Simulation summary

Sc4Sb2PSe in P4/mmm was studied in r²SCAN+rVV10 (remark: doubtful: it includes the strain energy of another functional's geometry), where its enthalpy of formation equals -1.40 eV per atom. Hg3MgSe4 in #25 was studied in SevenNet-l3i5 (machine-learned potential), where its relative energy E_rel (reference: I-42m ordering) equals -4.154 meV atom⁻¹. YAg2NaCl6 in #146 was studied in optB88-vdW, where its V/N equals 25.1 Å³ per atom. Within HSE12, Ni4Y2MgSi3 in #115 (biaxially strained by +0.5% in the (110) plane) is found to have a density of states within about 0.2 eV of the Fermi energy of 0.323 states/eV per atom.